First-principles data

Crystal; Space group; Theory; Remark; Formation energy [eV/atom]; expt.
MgSc2Zn; P4mm; hybrid DFT (HSE06); -; -0.14; -
AlCs2Cl5; I4mm; PET-OMAD-S (machine-learned potential); -; -1.88; -
InRuSr2O6; Fm-3m; SevenNet-0 (machine-learned potential); not the ground state; -1.91; -
TaW5Nb2; I4/mmm; DFT-PBEsol; -; -0.08; -
AgNa2F3; Immm; DFT (r2SCAN); -; -2.33; -
LiPd2Pt; P4/mmm; r2SCAN+rVV10; -; -0.30; -
CdNi2Si2; I4/mmm; DFT-PBEsol; -; -0.21; -
SnTiScN; P6_3mc; mBEEF; doubtful: it includes the strain energy of another functional's geometry; -1.22; -
hafnium silicate (HfSiO4); P6_3mc; MACE-MPA-0 (machine-learned potential); -; -3.19; HfSiO4 (hafnon (zircon structure), I41/amd): formation enthalpy = -3.5422 eV/atom (298 K, drop solution calorimetry)
Ba2CN2BrCl; Cm; SG4; -; -1.51; -
SrZnAs; C2/m; DFT (r2SCAN); -; -0.91; -
GaAl4P5; Imm2; N12; -; -0.49; -
NaLiCl2; I-42d; DFT (r2SCAN); -; -2.02; -
Hf2SnS3Se3; R3; r2SCAN+rVV10; -; -1.26; -
GaTl3O4Cl4; Fmm2; SCAN+rVV10; -; -1.04; -
Ti2V2CN3; Pm; hybrid DFT (HSE06); doubtful: it includes the strain energy of another functional's geometry; -1.32; -